Simulation summary

- second intermediate in In–P bond cleavage of InCl2(H2O)-PH2 (InP cluster model) by H3PO4 in water, 3 further explicit waters, etchant at 1 mol/L, a path on which the metal first binds the new group; at this point: with the bond whole and a new group other than water on the metal: ωB97M-V/SMD//B3LYP-D4 bond order (Wiberg) of the In–P linkage to the departing fragment 0.49, intrinsic atomic orbital partial charge on the central indium atom 1.20 e, IAO charge on the leaving P 0.22 e
- the second intermediate in the aqueous oxidation of the In-P bond of In(OH)2(H2O)-PH2 (a cluster model of InP) by H2O2 with H3O⁺, 3 further explicit waters, etchant at 1 mol/L, its parts already together, multistep oxidation; at this point: with the bond whole and a new group other than water on the metal after the oxidant has split: ωB97M-V/SMD//B3LYP-D4 bond order (Wiberg) of the In–P linkage to the departing fragment 0.64, intrinsic atomic orbital partial charge on the central indium atom 1.43 e, IAO charge on the leaving P 0.81 e
- InCl2(H2O)-PH2 in water, before the bond indicated by the dash is attacked: ωB97M-V/SMD//B3LYP-D4 bond order (Wiberg) of the In–P linkage to the departing fragment 0.93, intrinsic atomic orbital partial charge on the central indium atom 1.11 e, IAO charge on the leaving P -0.23 e, E_HOMO -9.308 eV, LUMO level (possibly a diffuse orbital) 0.065 eV